Computed values

Calculations on the (11-20) surface of CsClF6 in R-3m (8.6 Å film) with PBEsol yield an ionization potential (IP) of 7.69 eV.
With r2SCAN, we obtain for a (100)-oriented tetragonal RbNa2NiO2 surface in I4/mmm, No. 139 (6.9 Å film) an ionization potential (IP) of 2.05 eV.
Calculations on a (100)-oriented orthorhombic MgHg2S3 surface in Cmc21, No. 36 (6.1 Å film) with HSE12 yield an ionization potential (IP) of 6.92 eV.
With LDA, we obtain for the (010) surface of MgCdSe2 in Cm (8.5 Å film) an ionization potential (IP) of 6.21 eV.
With HSE06, we obtain for a (11-20)-oriented rhombohedral RaRhF6 surface in R-3m, No. 166 (11.4 Å film) an ionization potential (IP) of 8.66 eV.
Calculations on a (11-20)-oriented rhombohedral B4P2AsSb surface in R3m, No. 160 (8.4 Å film) with HSE06 yield an ionization potential (IP) of 5.43 eV.
With PBEsol, we obtain for the (010) surface of Sc5AlN6 in Cmmm (13.2 Å film) an ionization potential (IP) of 3.36 eV.
Calculations on a (11-20)-oriented rhombohedral Al4NP3 surface in R3m, No. 160 (7.4 Å film) with PBEsol yield an ionization potential (IP) of 5.68 eV.
Calculations on a (11-20)-oriented rhombohedral CaRuO3 surface in R-3c, No. 167 (8.2 Å film) with HSE06 (remark: doubtful) yield an ionization potential (IP) of 5.20 eV.
With r2SCAN+rVV10, we obtain for a free-standing 2D crystal of monoclinic Ge2BiSb3Te8 in Pm, No. 6 (2 layers) (remark: doubtful) an ionization potential (IP) of 5.29 eV.
Calculations on the (010) surface of FrLi2As in Pmmn (7.0 Å film) with BLYP yield an ionization potential (IP) of 2.41 eV.
Calculations on a (110)-oriented tetragonal Al2SiSe surface in I-42d, No. 122 (10.1 Å film) with HSE06 yield an ionization potential (IP) of 5.50 eV.